Computed values

hexagonal AuCuSb₃ (space group P6̄c2, No. 188) was studied in r2SCAN meta-GGA, where its shear elastic modulus equals 19.9 GPa, its Young's modulus equals 54.9 GPa, its Poisson's coefficient ν equals 0.38, its ρ equals 9.19 g/cm^3, its hydrostatic bulk modulus equals 71.6 GPa and its A_U equals 0.32.
Within r2SCAN meta-GGA, hexagonal CaSiZn (space group P6₃/mmc, No. 194) is found to have a d_NN(Zn–Si) of 2.42 Å and a d_NN(Ca–Zn) of 3.19 Å.
Within r2SCAN meta-GGA, monoclinic GeO₈P₂Sn (space group C2/m, No. 12) is found to have an electron effective mass at 14° from c* of 0.45 m_e, an electron m* (∥ b) of 0.49 m_e and an electron effective mass m_e* at 14° from a of 0.99 m_e.
Within r2SCAN+rVV10, trigonal I₆NaSc₂ (space group P3̄1c, No. 163) is found to have a magnitude of the I quadrupole coupling constant of 297 MHz and a position of the highest-frequency peak in the iodine NQR spectrum of 85.0 MHz.
Within r2SCAN meta-GGA, tetragonal IrRuSi₂Yb (space group I4̄m2, No. 119) is found to have an Im ε_inter at ħω = 3 eV of 9.8 and an Im ε_inter at ħω = 5 eV of 6.5.
orthorhombic Cu₂NiSc₃ (space group Cmmm, No. 65) was studied in r2SCAN meta-GGA, where its spectral reflectance R(λ) at 450 nm equals 33 %, its spectral reflectance R(λ) at 550 nm equals 34 %, its spectral reflectance R(λ) at 633 nm equals 42 % and its spectral reflectance R(λ) at 650 nm equals 45 %.
Within r2SCAN+rVV10, tetragonal HgSb₂ (space group I4₁/amd, No. 141) is found to have a computed bandgap energy of 0.00 eV.
cubic O₁₂Pt₃Rh₄Sr (space group Im3̄, No. 204) was studied in HSE06 hybrid DFT, where its size of the largest magnetic moment inside any platinum atomic sphere equals 0.34 μB.
Within r2SCAN+rVV10, Rb2OsO3 (space group P63/m) is found to have an E_coh (SOC) of 4.49 eV/atom.
Ca6Pt5Ag (space group Cmmm) was studied in r2SCAN meta-GGA, where its Im ε_inter at ħω = 0.5 eV equals 28, its Im ε_inter at ħω = 0.75 eV equals 31, its Im ε_inter at ħω = 1 eV equals 45, its Im ε_inter at ħω = 1.25 eV equals 52, its Im ε_inter at ħω = 1.5 eV equals 36 and its Im ε_inter at ħω = 2 eV equals 12.
Hf5FeSb2 (space group I4/mcm) was studied in r2SCAN meta-GGA, where its site-resolved magnetic moment (Fe) equals 2.52 μB.
Within r2SCAN+rVV10, orthorhombic AsSbSr₃ (space group Pmmn, No. 59) is found to have a pressure derivative of the band gap of -32.7 meV/GPa, a computed derivative of the band gap with respect to ln V of 1.17 eV, a computed volume deformation potential of the minimum direct band gap of 0.90 eV and a hydrostatic bulk modulus of 35.6 GPa.
Within r2SCAN+rVV10, triclinic CuC₅NH₅Cl₃ (space group P1̄, No. 2) is found to have a n(N 2p) per atom summed over filled states of 3.2, an occupied N 2p band center relative to the valence band maximum of -7.28 eV, a n(H 1s) per atom summed over filled states of 0.6, an occupied H 1s band center relative to the valence band maximum of -6.86 eV, a n(Cu 3d) per atom summed over filled states of 9.4 and an occupied Cu 3d band center relative to the valence band maximum of -1.95 eV.
Within r2SCAN meta-GGA, monoclinic MgO₈PbS₂ (space group C2/m, No. 12) is found to have a formation energy from the elements of -1.86 eV/atom.
Within r2SCAN+rVV10, CdSn2S3 (space group Imm2) is found to have a hole effective mass along the a axis of 0.44 m_e, a hole effective mass along the c axis of 0.46 m_e and a b-axis hole effective mass of 1.7 m_e.
Within r2SCAN+rVV10, NaPaPuS4 (space group Imma) is found to have a formation energy from the elements of -1.85 eV/atom.
Within r2SCAN meta-GGA, tetragonal Al₂LaRh₂ (space group I4/mmm, No. 139) is found to have an Im ε_inter at ħω = 3 eV of 14 and an Im ε_inter at ħω = 5 eV of 5.6.
hexagonal Al₆LaSc (space group P6̄m2, No. 187) was studied in r2SCAN meta-GGA, where its formation energy from the elements equals -0.38 eV/atom.
monoclinic FInN (space group C2/m, No. 12) was studied in r2SCAN+rVV10 (remark: elastically unstable), where its elastic constant C11 equals 17.6 GPa, its elastic constant C12 equals 12.3 GPa, its elastic constant C13 equals 0.4 GPa, its elastic constant C22 equals 23.8 GPa, its elastic constant C23 equals 4.4 GPa and its elastic constant C33 equals 12.8 GPa.
Within r2SCAN meta-GGA, cubic AsPdTe (space group P2₁3, No. 198) is found to have a bulk modulus K of 96 GPa.
Within r2SCAN meta-GGA, orthorhombic AuInS₃Zr (space group Cmcm, No. 63) is found to have a zz component of the In electric-field-gradient tensor in its principal axis system of 13.2 ×10²¹ V/m², an electric field gradient asymmetry η at the indium nucleus of 0.75, a magnitude of the In quadrupole coupling constant of 247 MHz, a position of the highest-frequency peak in the indium NQR spectrum of 39.2 MHz, a zz component of the Zr electric-field-gradient tensor in its principal axis system of 5.08 ×10²¹ V/m² and an electric field gradient asymmetry η at the zirconium nucleus of 0.11.
La2Cu2GeSi (space group P-6m2) was studied in r2SCAN meta-GGA, where its perceptual lightness L* equals 70, its CIE a* equals 4, its CIE b* equals 2 and its C* value in CIELAB color space equals 5.
rhombohedral BaCoO₆SrW (space group R3m, No. 160) was studied in r2SCAN+U, where its average spin moment per Co atom including induced moments equals 3 μB.
BaCa2MgSe4 (space group Cmcm) was studied in r2SCAN meta-GGA, where its r2SCAN E_g w/o SOC equals 2.34 eV.